* hydrogen interstitial near the interface between orthorhombic Hf0.5Zr0.5O2(100) and amorphous SiO2, 4.1 Å into the orthorhombic Hf0.5Zr0.5O2 from interface 1, bonded to 1 O at charge +1, bonded to 1 Hf + 1 Zr at charge -1: HSE06 (remark: one site in one model; the H stays a proton, with its electrons on the stack's own atoms; this method missed its lab check) isotropic Zr-91 hyperfine coupling constant of the atom with the largest spin density, charge state 0 52.5 MHz